DFT results

Compound  Space group  System  Functional  Mean tensile surface stress (τ_11 + τ_22)/2 [N/m]
(001)-oriented BaCr(PO₄)₂ surface  C2/m, monoclinic  top layer half a plane of Ba, then O  r2SCAN meta-GGA  -0.7